DFT results

According to MACE-MPA-0+D3(BJ) (machine-learned potential), Bi₄P₂Se₃ in P3̄m1 (remark: without LO-TO splitting) has a top zone-centre optical mode of 232 cm⁻¹.

According to r2SCAN, AuCr₂Ni in P4/mmm (+2.4% uniaxial strain along [110]) has a magnetic moment of 0.00 Bohr magnetons per atom.

At the HSE06 level, CsF₆Rb₂Y in Fm3̄m shows a calculated direct gap Eg,dir of 7.315 eV.

According to GAM, Cd₂PtY in Cmcm (remark: doubtful: it includes the strain energy of another functional's geometry) has an enthalpy of formation of -0.36 eV per atom.

At the HSE06+D3(BJ) level, C2H2N2S in Pnma (at 4 GPa) (remark: without LO-TO splitting) shows a top zone-centre optical mode of 3539 cm⁻¹.

According to r2SCAN+rVV10, Cu₄GeTe₅ in R3̄m (remark: doubtful) has a density of states within about 0.2 eV of the Fermi energy of 0.536 states/eV per atom.

According to PBEsol, AgMn₂Sc₃ in P4/mmm has a B0 of 87 GPa.

According to r2SCAN, La2Rh2PdGa3 in Amm2 has a density of states within about 0.2 eV of the Fermi energy of 0.643 states/eV per atom.

According to HSE06, Mn₄NbTi₃ in Fmmm has a density of states within about 0.4 eV of the Fermi energy of 0.866 states/eV per atom.

According to PBEsol, Sc2C in P-3m1 (-1.5% biaxial strain in the (0001) plane) has a density of states within about 0.2 eV of the Fermi energy of 0.852 states/eV per atom, a mean Fermi speed of 2.176 10⁵ m/s, a strain-induced change in total energy of 6.764 meV per atom and a mean in-plane normal stress in the tension-positive convention of -3.943 GPa.

According to PBEsol, AlNi₆Te₂ in I4mm has a density of states within about 0.2 eV of the Fermi energy of 0.635 states/eV per atom.

According to rev-vdW-DF2, Al₂SSe₂ in P3̄m1 has an electron effective mass of 0.31 m₀.

According to LDA, NaZn2AlSe4 in P1 (remark: doubtful: it includes the strain energy of another functional's geometry) has an enthalpy of formation of -0.76 eV per atom.

At the EAM (force field) level, Au₃Cu₃Ni₂ in P2/m shows a VRH shear modulus G of 30.20 GPa, a modulus of elasticity (Hill average) of 83.80 GPa, a polycrystalline Poisson's ratio ν (Hill average) of 0.388, a polycrystalline longitudinal elastic wave velocity vl of 3.484 km/s, a vt (polycrystal) of 1.493 km/s and a Debye temperature from elastic wave velocities of 209.6 K.

At the LDA level, GeSe₃Sn₂Te in P1 (P1 order with 46% unlike pairs) shows a calculated electronic band gap of 0.00 eV.

According to PBEsol, Rh3Co4Ti in Pmm2 has a density of states within about 0.2 eV of the Fermi energy of 1.084 states/eV per atom, a spin polarization near the Fermi level of -2.23 % and a largest single-site spin moment (m_max) of 1.677 μB.

At the HSE06+D3 level, C₂HgN₂O₂ in Cmce shows a longest Hg–X distance (X = first-shell neighbor) of 2.021 Å.

At the HSE06+D3(BJ) level, tantalum disulphide (TaS₂) in Fmm2 (started as Cmm2) shows a calculated electronic band gap of 0.00 eV.

At the BEEF-vdW level, Cu₃W in Pmmn (on the lattice of TiCu3) shows a density of states within about 0.4 eV of the Fermi energy of 0.815 states/eV per atom.

According to rVV10, C₄H₁₂I₆O₄Ta₂ in P1̄ has a hole effective mass (harmonic mean over directions) of 1.976 m₀, a VRH shear modulus G of 4.01 GPa, a modulus of elasticity (Hill average) of 10.85 GPa and a polycrystalline Poisson's ratio ν (Hill average) of 0.351.

At the HSE06 level, LaMgNi₂Sb₂ in P3̄m1 (on the lattice of MgLaNi2As2) shows a density of states within about 0.2 eV of the Fermi energy of 0.321 states/eV per atom.

According to PBEsol, CoCuO4 in Cmmm (on the lattice of IrCuO4) (remark: doubtful) has a B0 of 62 GPa.

According to HSE06, MgNb₂O₅ in Cmcm has a calculated electronic band gap of 1.11 eV.

At the EAM (force field) level, CoNi₄Pt in C2/m shows a volume of 11.3 Å³ per atom.

At the evGW0@r2SCAN level, SrSnHf2O6 in R3 shows a calculated direct gap Eg,dir of 4.676 eV.

At the PET-OMat-S (machine-learned potential) level, CrPd₆W in Pmm2 shows a B0 of 179 GPa.

According to r2SCAN, Cu6Pd2Sn3Sb in Pmm2 has a density of states within about 0.4 eV of the Fermi energy of 0.382 states/eV per atom.

According to mBEEF, CuCo2Al3 in I4/mmm (+6.75% shear strain between [100] and [001]) has a density of states within about 0.4 eV of the Fermi energy of 0.469 states/eV per atom.

According to r2SCAN, dilithium sulfide (Li₂S) in P6₃/mmc has a calculated electronic band gap of 3.61 eV.

According to PBEsol+D3(BJ), Ga₂I₆Sn in R3 (remark: doubtful: it includes the strain energy of another functional's geometry) has an enthalpy of formation of -0.87 eV per atom.

According to LAK, HfPoSe₄ in P2/m (remark: doubtful) has an electron effective mass of 0.30 m₀.

At the SevenNet-0 (machine-learned potential) level, CuPdTlZr in F4̄3m shows a B0 of 135 GPa.